DFT-PBEsol run on Sc4Rh8Zn2CdGa (space group I4/mmm) finished: formation energy = -0.77 eV/atom
DFT-r2SCAN run on P1 Ru1 S1 (space group P21/c) (remark: doubtful: it includes the strain energy of another functional's geometry) finished: formation energy = -0.68 eV/atom
DFT-HSE06 run on Ni4Al2Si5Ge (space group P1) finished: formation energy = -0.43 eV/atom
DFT-HSE06 run on Ag3 Ca2 Sc1 (space group P4/mmm) finished: formation energy = -0.25 eV/atom